Simulation summary

| crystal | symmetry | case | theory | remark | result | measured |
|---|---|---|---|---|---|---|
| Ba4Zn2BiAsSb2 | #6 | - | r2SCAN | - | volume 35 Å³ per atom | - |
| V4GaSn | #123 | - | vdW-DF-cx | - | average DOS within approximately ±0.2 eV of the Fermi level 0.682 states/eV per atom | - |
| Sc4Fe3Ru | Im-3m | - | PBEsol+SOC | - | net spin moment 0.3 μ_B/atom | - |
| SrOBr | #12 | at 3 gigapascals | PET-MAD-S 1.6+D3(BJ) (machine-learned potential) | - | volume 21 Å³ per atom | - |
| Ag2CdZn3Ga2S8 | #1 | - | HSE06 | - | calculated band-gap energy 2.7 eV | - |
| Al2PSb | #115 | - | PBEsol+D3 | - | calculated lowest direct band-gap energy E_dir 0.567 eV | - |
| KCaBr3 | #63 | ε_biax = -1.5% in the (001) plane | PET-OMat-S (machine-learned potential) | - | ΔE vs. the undeformed cell 1.562 meV per atom; avg. in-plane stress (+ = tension) -0.513 GPa | - |
| In2AlP2Sb | #8 | - | HSE06 | - | me* 0.10 m_e | - |
| VCrC | P3m1 | - | MACE-MPA-0 (machine-learned potential) | without LO-TO splitting | highest Γ-point phonon frequency 648 1/cm | - |
| Ba3NiO4 | R-3c | -1.2% uniaxial strain along [11-20] | rigid-ion Morse (force field) | - | volume 19 Å³ per atom | - |
| Cd2HgZnTe4 | #156 | shear strain of +2.25% between the [0001] and [11-20] directions | Stillinger-Weber (force field) | - | ΔE vs. the undeformed cell 0.810 meV per atom; shear stress σs 0.357 GPa | - |
| HfZr3O8 | #1 | - | BEEF-vdW | - | me* 1.70 m_e | - |
| W2Mn3CoGa2 | #107 | - | PBEsol+DMFT | - | calculated band-gap energy 0.0 eV | - |
| MgLaSn2 | #123 | - | optPBE-vdW | - | lowest zone-center optical phonon frequency (negative if imaginary) 62.66 1/cm | - |
| NbTiN | P4/nmm | - | SevenNet-l3i5 (machine-learned potential) | - | elastic stiffness constant C44 47.44 GPa; Poisson's ratio from the Hill-averaged bulk and shear moduli 0.334; speed of sound (longitudinal, polycrystalline) 6.514 km/s; shear sound speed (polycrystalline) 3.250 km/s; Debye characteristic temperature from elastic data 458.9 K | - |
| SiSe2 | Ibam | on the lattice of SiS2 | HSE06+D3 | - | calculated band-gap energy 2.6 eV | unstrained SiSe2 (phase not stated): band gap = 2.4 eV |
| La2Cu2GeZn | #187 | - | r2SCAN | - | D_calc 6.764 g/cc; average nearest-neighbor distance 2.722 Å; length of lattice vector a 4.286 Å; unit-cell parameter c 8.378 Å; ⟨dNN⟩ (Zn site, 3-fold coordination) 2.474 Å | - |
| NbNiCu2 | #99 | at the lattice parameters of MoNiCu2 | PBEsol | - | average DOS within approximately ±0.2 eV of the Fermi level 0.616 states/eV per atom; mean magnitude of the group velocity on the Fermi surface 4.354 10⁵ m/s | - |
| tetragonal WO3 | #130 | ε = +3% along [110], all other strain components zero | PET-OMAD-S (machine-learned potential) | - | ΔE vs. the undeformed cell 13.31 meV per atom; applied uniaxial stress (σ > 0 for tension) 10.29 GPa | - |
| PbGe5P6 | #8 | - | rVV10 | without LO-TO splitting | highest Γ-point phonon frequency 346 1/cm | - |
| CsLiSO4 | #216 | - | PBEsol | - | Hill-averaged shear modulus GH 19.77 GPa; Hill-averaged Young's modulus 51.15 GPa; elastic stiffness constant C11 60.16 GPa; elastic stiffness constant C12 31.95 GPa; elastic stiffness constant C44 24.78 GPa | - |
| Y2GaP | C2/m | - | PBEsol | - | volume 23 Å³ per atom | - |
| Ca3Hg2Ga | P4/mmm | - | HSE06 | - | ΔHf -0.5 eV per atom | - |
| Sr2CaSnTe2Se2 | P2/m | +3.6% shear strain between [001] and [010] | r2SCAN | - | lowest zone-center optical phonon frequency (negative if imaginary) -45.07 1/cm; ⟨ε∞⟩ 6.899; directionally averaged long-wavelength refractive index 2.627 | - |